DFT results

crystal; symmetry; system; functional; electronic density of states near the Fermi level (within about 0.4 eV) [states/eV per atom]; net μ_spin per cell [μ_B]; largest single-site spin moment (m_max) [μ_B]
AgCuBiO₄; #74; Biᵢ×, periodic cell with 28 atoms; DFT-PBEsol; 0.350; 0.000; 0.000